Calculated properties

ZrSnSe₂S₂ (P-4, tetragonal) by vdW-DF-C09 (remark: doubtful: it relaxed to a cell whose proportions differ from the given one's by over 8%) => volume 27 Å³/atom
ordered HfGa₀.₅Al₁.₅ (R-3m, rhombohedral) by r2SCAN => volume 17 Å³/atom
LuGa₂Al₂ (I4/mmm, tetragonal), +1% biaxial strain parallel to (001) by CHGNet 0.3.0 (machine-learned potential) => volume 19 Å³/atom
Cd₄Pd₆SnPb (C2/m, monoclinic) by HSE06 => volume 18 Å³/atom
Au₉In₃Bi₂Sb (R3, rhombohedral), P = 4 GPa by SevenNet-l3i5 (machine-learned potential) => volume 22 Å³/atom
MgFeCl₆ (R-3, rhombohedral), ferromagnetic (0001) planes stacked antiferromagnetically by PBEsol => volume 20 Å³/atom
Pb₆SSeTe₄ (Cm, monoclinic), -3% biaxial strain parallel to (100) by r2SCAN+rVV10 => volume 30 Å³/atom
C6H6IP (P21/m), at 2 GPa by r2SCAN+D3(BJ) => volume 11 Å³/atom
Cs₃MoO₃Br₃ (R3, rhombohedral) by PBEsol => volume 30 Å³/atom
Mn4Pt2LiCu (C222) by PBEsol => volume 13 Å³/atom
Li₂MgSiS₄ (I-4, tetragonal), +2% biaxial strain parallel to (001) by r2SCAN => volume 20 Å³/atom
V₆Cr₅Ga (Immm, orthorhombic) by r2SCAN => volume 12 Å³/atom
LaCoPb2 (Cmcm) by PBEsol => volume 25 Å³/atom
ordered Ga₀.₆Al₀.₄P₀.₈Sb₀.₂ (R3m, rhombohedral), -2.25% biaxial strain parallel to (11-20) by LAK => volume 22 Å³/atom
Au7Cu2 (C2/m) by HSE06 => volume 16 Å³/atom
Y₅CoLi₄ (P4/mmm, tetragonal) by PET-OMat-S (machine-learned potential) => volume 24 Å³/atom
RhNiPd4 (Amm2) by r2SCAN => volume 14 Å³/atom
CrV₂MoN₄ (P-3m1, trigonal), 9% unlike-species pairs, P-3m1 ordering by r2SCAN => volume 9 Å³/atom
In₃AlN₃Sb (P3m1, trigonal) by PET-OMat-S (machine-learned potential) => volume 18 Å³/atom
In₃Ag₂Co₂Sb₃ (P3m1, trigonal), uniaxial strain ∥ [1-100]: -1.2% by r2SCAN+SOC => volume 21 Å³/atom
Nb₃Mo₃Ni₂ (P4mm, tetragonal) by LDA => volume 15 Å³/atom
TiRuRhAl (F-43m, cubic), -1.2% biaxial strain parallel to (110) by r2SCAN => volume 14 Å³/atom
Zr2Sn (P63/mmc) by PBEsol => volume 21 Å³/atom
Fe6In2SnPb3 (Imm2), at 3 GPa by SevenNet-0 (machine-learned potential) (remark: not the ground state) => volume 19 Å³/atom